Calculations on RhSeI (P21/m) with rev-vdW-DF2 (remark: without LO-TO splitting) yield a highest-frequency Γ mode without LO–TO splitting of 252 1/cm.

With r²SCAN+D3(BJ), we obtain for ordered TiS1.5Te0.25Se0.25 (Cm) an E_f of -1.4 eV per atom.

Calculations on a copper-on-boron substitution in w-BN (1 of 24 replaced) with GGA-PBEsol yield a total magnetic moment per cell of 2 μB and a highest spin moment of any atom of 0.624 μB.

Calculations on a neutral Nb vacancy in Ti2NbSn (Fm-3m) (32-atom cell, from the pure elements) with r²SCAN yield a formation energy of 0.9 eV.

Calculations on the (010) surface of VMo2 (P21/m) (10.9 Å film) with rMS-RPBEl yield a D(E) averaged from about 0.2 eV below to about 0.2 eV above E_F of 0.859 states/eV per atom.

Calculations on CaScSb (I4/mmm) with SevenNet-0 (machine-learned potential) yield a V/N of 27 A^3/atom.

Calculations on the neutral Ni vacancy (V_{Ni}) in Ni2CuSb (Fm-3m) (32-atom cell) with HSE12s yield a D(E) averaged from about 0.4 eV below to about 0.4 eV above E_F of 0.332 states/eV per atom.

With r²SCAN+D4, we obtain for B4P2AsSb (11-20) (R3m) (5.1 Å film) a vacuum work function of 5.5 eV.